Simulation summary

Within hybrid DFT (HSE06), GeTe3 (space group P4/mmm) is found to have a ΔE_f of 0.10 eV atom⁻¹.

Ba2InO3F (space group P4/nmm) was studied in HISS, where its calculated direct gap E_g,dir equals 5.525 eV.

CsK2TeH (space group P4/mmm) was studied in revTPSS, where its calculated band gap equals 2.42 eV.

Within DFT (r2SCAN), Ba4SbICl4 (space group Cm) (uniaxially strained by +0.5% along [010]) is found to have a cell volume per atom of 39.1 Å3/atom.